{"formula": "gaseous Ta(NtBu)(OH)", "case": "name: (tert-butylimido)(hydroxo)tantalum", "xc": "G0W0@ωB97X-D3(BJ)//ωB97X-D3(BJ)", "remark": "not checked against measurements; spin-contaminated", "ionization energy of occupied level 7, counted from the highest, degenerate levels grouped [eV]": 13.1, "ionization energy of occupied level 8, counted from the highest, degenerate levels grouped [eV]": 13.9, "ionization energy of occupied level 9, counted from the highest, degenerate levels grouped [eV]": 15.2, "ionization energy of occupied level 10, counted from the highest, degenerate levels grouped [eV]": 15.4, "ionization energy of occupied level 11, counted from the highest, degenerate levels grouped [eV]": 17.3, "ionization energy of occupied level 12, counted from the highest, degenerate levels grouped [eV]": 17.7}
{"formula": "Si3H8* scission to SiH3SiHSiH3* + H* on Si-terminated PtSi (011) (axis convention b < a < c) precovered by 6.3 Cl nm⁻²", "case": "1.58 nm² cell", "xc": "optB88-vdW//rev-vdW-DF2", "remark": "the same calculation in rev-vdW-DF2 missed its lab check on clean surfaces' barriers; the surface itself rearranges", "Ea from the adsorbed reactant [eV]": 0.87, "Ea,rev (from separately adsorbed products) [eV]": 0.60, "transition-state energy relative to the gas-phase reactant [eV]": 0.35}
{"formula": "Ir in place of one Rh atom 5.2 Å below the Rh(110) surface", "xc": "r²SCAN+rVV10 on rescaled rev-vdW-DF2 geometries", "remark": "the same calculation in rev-vdW-DF2 missed its lab check on pure metals", "substitutional energy of Ir at the Rh site (μ_Ir and μ_Rh from the pure solids) [eV]": -0.06}
{"formula": "pristine InAs(110)", "case": "surface As atom (bonded to 3 In, and to Mo of the adsorbate; 0.4 Å below the adsorbate-free surface's top heavy atom) beside the adsorbed product of the step MoO2Cl2 → MoO2Cl* + Cl*, coverage 0.64 per nm²", "xc": "r²SCAN on r²SCAN+rVV10 geometries", "remark": "the product may have lower forms", "Bader charge on As in the ground state [e]": -0.74, "Bader charge on As in the core-hole state, including the charge of the hole [e]": -0.77}
{"formula": "hexagonal GaN", "case": "complex of Cd at the Ga position and Fe at the Ga position, in its lowest form at each charge", "xc": "r2SCAN meta-GGA", "remark": "not checked against measurements", "P_min (q = 0), lowest principal value of the elastic dipole tensor Pij (P > 0 for expansion) [eV]": 6.0, "median of the three elastic dipole tensor eigenvalues for the defect with charge 0 (positive when the crystal tends to expand) [eV]": 11.4, "highest principal component of the elastic dipole tensor, P_max (charge state 0, positive for expansion of the host) [eV]": 11.5}
{"formula": "amorphous phase of In-Ga-Zn-O with 2:3:1 cation stoichiometry", "case": "O atom (bonded to 1 In and 2 Ga at 1.86 to 2.17 Å), defect-free, quenched sample 6", "xc": "HSE06 on r²SCAN geometries", "remark": "such values missed their lab check; a learned potential made the glass; the sign means little, as η is near 1", "¹⁷O QCC (C_Q) [MHz]": 5.96}
{"formula": "HfO2(-111) (monoclinic, hydroxylated, terminal OH 2.3/nm², bridging OH 2.3/nm²)", "case": "band of the O-H stretch of hydrogen-bonded OH bonded to two Hf (the lower in wavenumber of 2 such; one mode per cell) at the reacting site after the step O-H* + SiCl4 → O-SiCl3* + HCl, 1.3 nm² cell", "xc": "GGA-PBEsol", "remark": "not checked against measurements; the product may have lower forms; rough, from few k-points", "sum of the two in-plane components of the infrared intensity per cell [km/mol]": 2400}
{"formula": "CuInP2S6-type monolayer of CuYP2S6", "case": "uniform polarization reversal at fixed lattice, starting with the dipole pointing up, s is the path length over all atoms", "xc": "r²SCAN+rVV10", "remark": "not checked against measurements", "E(s) − E(0) at s = 0.29 Å [meV per 10-atom cell]": 28.2, "E(s) − E(0) at s = 0.58 Å [meV per 10-atom cell]": 86.2, "E(s) − E(0) at s = 0.9 Å [meV per 10-atom cell]": 129.9, "E(s) − E(0) at s = 1.2 Å [meV per 10-atom cell]": 132.5, "E(s) − E(0) at s = 1.51 Å [meV per 10-atom cell]": 134.6}
{"formula": "reaction dmap* → CH3N(CH3)CH2C(CH3)O* + H* on Al/Cu-terminated η2-CuAl(001) (axes b < c < a)", "case": "dmap: 1-dimethylamino-2-propoxide", "xc": "harmonic transition-state theory on optB88-vdW//rev-vdW-DF2", "remark": "the same calculation in rev-vdW-DF2 missed its lab check on barriers", "base-10 logarithm of the forward reaction rate constant in s⁻¹ at 200 °C": -2.3, "base-10 logarithm of the forward reaction rate constant in s⁻¹ at 300 °C": 0.4, "base-10 logarithm of the forward reaction rate constant in s⁻¹ at 400 °C": 2.3, "log₁₀(k_−1/s⁻¹), reverse step, per site with θ = 1 for each reacting adsorbate, T = 300 °C": 1.1}
{"formula": "luzonite Ga3AlAs4", "case": "B in an interstitial position, an ordered alloy, in the growth that favours it most, with chemical potentials relative to the elements of -0.09 eV for B", "xc": "r²SCAN with HSE06 band edges", "remark": "a lower state may be missing; not checked against measurements", "formation energy E_f of the defect with charge -3 for a Fermi level at the top of the valence band [eV]": 9.43, "midgap formation energy [eV]": 4.07}
{"formula": "α-cristobalite SiO2(101) with 4.9 single silanols per nm²", "case": "band of the torsion of OH bonded to Si (one mode per cell) at the reacting site after the step O-H* + SiPh(OMe)3 → O-SiPh(OMe)2* + MeOH, 1.6 nm² cell", "xc": "r²SCAN+rVV10", "remark": "not checked against measurements; the product may have lower forms", "infrared intensity I⊥ (per cell, field perpendicular to the surface plane) [km/mol]": 0.8}
{"formula": "amorphous indium-zinc oxide (1:3 In:Zn)", "case": "Zn atom (with a share of the trapped electrons; neighbours O at 1.93 and 2.05 Å; nearest metal Zn at 2.58 Å; 1.93 Å from the defect) at an O vacancy holding one H (charge -1; as H on metal; the missing O was bonded to 2 In and 2 Zn; nearest metals Zn at 1.9 Å, In at 1.9 Å, Zn at 2.1 Å, In at 2.4 Å and Zn at 2.7 Å)", "xc": "LAK ΔSCF on r²SCAN geometries", "remark": "not checked against measurements; a learned potential made the glass; it may ionize in a larger cell; metals trap two of the electrons, and in HSE06 such forms are almost never as stable as charge +1; without the cell's charged background, about 0.2 eV higher per unit of positive charge", "EB(Zn 2p) − ⟨EB(Zn 2p, defect-free film)⟩ [eV]": 0.20}
{"formula": "wurtzite AlN", "sg": "P6_3mc, hexagonal", "case": "complex of Hf at the Al position and H in an interstitial position, in its lowest form at each charge", "xc": "DD-r²SCAN", "remark": "the pair may not be bound; not checked against measurements", "lowest principal value of the force dipole tensor at defect charge q = +2, Fermi level at the top of the valence band (positive when it dilates the crystal) [eV]": 8.8, "second-largest principal value of the elastic dipole tensor Pij at q = +2 with the Fermi level at the valence band edge (positive sign for expansion) [eV]": 9.5, "largest principal value of the elastic dipole tensor in charge state +2 with the Fermi level at the VBM (positive for lattice expansion) [eV]": 21.6}
{"formula": "zinc-blende ZnS(110) with 1 ML of H2S (one per surface Zn), one-third dissociated into SH and H", "case": "band of the scissor of SH2 bonded to Zn (3 modes per cell) at the reacting site before the step S-H* + HfCl4 → S-HfCl3* + HCl, 1.2 nm² cell", "xc": "r²SCAN+rVV10", "remark": "not checked against measurements", "infrared intensity I⊥ (per cell, field perpendicular to the surface plane) [km/mol]": 2.5}
{"formula": "CaTiO3 perovskite (1 Zn_Ti + 1 O vacancy per 8 f.u.)", "case": "lowest arrangement found, stress-free, space group P1, pseudocubic axes a ≤ b ≤ c", "xc": "PBEsol on r²SCAN+rVV10 geometries", "remark": "not checked against measurements", "a-axis Born effective charge averaged over the Zn atoms [e]": 2.98, "avg. Zn Born effective charge (BEC, bb component) [e]": 1.56, "⟨Z*cc⟩ of Zn [e]": 3.02, "a-axis Born effective charge averaged over the O atoms [e]": -2.93, "avg. O Born effective charge (BEC, bb component) [e]": -2.83, "⟨Z*cc⟩ of O [e]": -2.92}
{"formula": "gas-phase silylation reaction ScCl3 + Si2Cl6 → Sc(SiCl3)Cl2 + SiCl4", "xc": "ωB97X-D3(BJ)", "remark": "an atom bridges the metal and another atom in the product", "Sc–Si internuclear separation for the new bond in the first-listed product [Å]": 2.62, "Mayer bond order of the new Sc-Si bond in the first product": 0.70, "Hirshfeld partial charge on the Sc atom of the first product [e]": 0.49}
{"formula": "pristine W(110) after an uptake of 14.2 Cl atoms nm⁻²", "case": "recoil ejection of Cl from the surface, kick along the outward normal to the Cl atom, which has 1 Cl-W bond to the surface and is outermost, 0.85 nm² cell at 0 K, one trajectory after a recoil of 4.749 eV", "xc": "r²SCAN molecular dynamics", "site-projected magnetic moment of the Cl (atomic spheres) at 10.28 fs [μB]": 0.01, "site-projected magnetic moment of the Cl (atomic spheres) at 22.55 fs [μB]": 0.07, "site-projected magnetic moment of the Cl (atomic spheres) at 37.29 fs [μB]": 0.21, "site-projected magnetic moment of the Cl (atomic spheres) at 55.07 fs [μB]": 0.32, "site-projected magnetic moment of the Cl (atomic spheres) at 75.74 fs [μB]": 0.41, "site-projected magnetic moment of the Cl (atomic spheres) at 102.5 fs [μB]": 0.46}
{"formula": "bilayer of GaSe-type In2SeTe (Se-In-In-Te from the bottom) on GaSe-type In2SeTe (Te-In-In-Se from the bottom) midway between AbbA BccB and AbbA CaaC stacking", "case": "sites lettered from the bottom, anions in capitals", "xc": "rev-vdW-DF2", "remark": "not checked against measurements; sensitive to the choice of valence shells", "E_rel (reference: AbbA BccB stacking) [meV per unit cell]": 25.93, "interlayer distance between facing atomic planes [Å]": 3.091}
{"formula": "bare CoSi2(111), ending in a Si-Co-Si trilayer", "case": "ordered monolayer of the carboxylic acid C5H10O2 (R-COOH → RCOO* + ½ H2, R = butyl), 3.28 molecules per nm², 2 per cell", "xc": "rev-vdW-DF2", "remark": "this kind of calculation missed its lab check", "adlayer thickness from the outermost atom of the uncoated surface to that of the adsorbates, disregarding hydrogen [Å]": 5.4}
{"formula": "zircon (ZrSiO4)", "case": "complex of F at the O position and N at the O position, charge +1, spin 1/2, about Cs symmetry, nucleus: Si with 3 O at 1.62 to 1.63 Å and 1 N at 1.74 Å, 1.74 Å from the atom with the most spin", "xc": "HSE06 hybrid DFT", "remark": "the isotropic part lacks core polarization", "smallest-magnitude principal value of the ²⁹Si hyperfine tensor [MHz]": 32.1, "²⁹Si A-tensor principal component of second-largest magnitude [MHz]": 33.2, "²⁹Si A-tensor eigenvalue of greatest magnitude [MHz]": 35.7}
{"formula": "binding of neutral C9H7NO to [Zr(OH)4(H2O)2] in water yielding [Zr(C9H6NO)(OH)3(H2O)] and 2 H2O", "case": "ligand, in any protonation state: 8-hydroxyquinolinate", "xc": "ωB97M-V/SMD//B3LYP-D4 with no outer waters", "remark": "not checked against measurements, and ωB97M-V/SMD's mean absolute error on binding constants is 9.3 log units", "log Keq at 25 °C": 7.2, "standard Gibbs free energy of reaction at 25 °C [kJ mol⁻¹]": -41.2}
{"formula": "gas-phase ion-pair formation e⁻ + HfCpBr2 → HfCpBr⁺ + Br⁻ + e⁻", "xc": "CCSD(T)//ωB97X-D3(BJ)", "remark": "not checked against measurements", "thermochemical threshold at 0 K [eV]": 7.82}
{"formula": "clean Au(111) single-crystal surface", "case": "ordered monolayer of the amine C4H11N (R-NH2 → RNH2*, R = butyl), 4.58 molecules per nm², 1 per cell", "xc": "rev-vdW-DF2", "remark": "without the herringbone reconstruction", "number of tail bonds in the gauche conformation [per cell]": 0, "mean molecule–substrate bond count [per molecule]": 1, "d(N_mol–Au_surf) [Å]": 2.46}
{"formula": "underdense amorphous InGaZnO4 of density 5.53 g/cm³", "case": "O atom (neighbours Ga at 1.84 Å (which has 4 O), Zn at 2.05 Å (4 O), Zn at 2.14 Å (4 O), Zn at 2.21 Å (5 O)), defect-free, quenched sample 5, 1 eV broadening, energy scale calibrated to ZnO's measured peak", "xc": "r²SCAN with a full core hole", "remark": "not checked against measurements; a learned potential made the glass", "cross-section at the top of the only O K-edge NEXAFS peak [Mb]": 0.92}